{"compound": "ZnO", "space_group": "P63mc", "method": "r2SCAN", "rms vibrational amplitude of zinc in the c direction at 298 K [Å]": 0.089, "298 K rms displacement ⟨u_⊥c²⟩^(1/2) of zinc atoms [Å]": 0.087, "rms vibrational amplitude of oxygen in the c direction at 298 K [Å]": 0.086, "298 K rms displacement ⟨u_⊥c²⟩^(1/2) of oxygen atoms [Å]": 0.084}
{"compound": "IrCeH3", "space_group": "Cmcm", "method": "r2SCAN", "V_zz(Ir) [×10²¹ V/m²]": 19.8, "Ir quadrupolar asymmetry parameter η_Q": 0.08, "Ir quadrupolar coupling constant C_Q (absolute value) [MHz]": 391, "highest Ir NQR frequency [MHz]": 196}